LAK on r2SCAN geometries run on a-InGaZnO4 (low density, 5.53 g/cc), O atom (bonded to 1 In, 1 Ga and 1 Zn; 3.24 Å from the defect) at an O vacancy (charge 0; the missing O was bonded to 2 In and 2 Zn; nearest metals In at 1.6 Å, In at 1.9 Å, Zn at 2.4 Å, Zn at 3.1 Å and Ga at 3.6 Å) (remark: such values missed their lab check; a learned potential made the glass; the sign means little, as η is near 1) finished: ¹⁷O quadrupole coupling constant (C_Q) = -3.57 MHz
HSE06 on r2SCAN geometries run on amorphous In-Ga-Zn oxide (In:Ga:Zn = 4:1:1), O atom (bonded to 3 In and 1 Zn; 2.74 Å from the defect) at an O vacancy holding one H (charge +1; as H on metal; the missing O was bonded to 2 In, 1 Ga and 1 Zn; nearest metals In at 2.1 Å, Ga at 2.1 Å, In at 2.2 Å, Zn at 2.4 Å and Zn at 3.4 Å) (remark: such values missed their lab check; a learned potential made the glass) finished: ¹⁷O quadrupole coupling constant (C_Q) = 1.73 MHz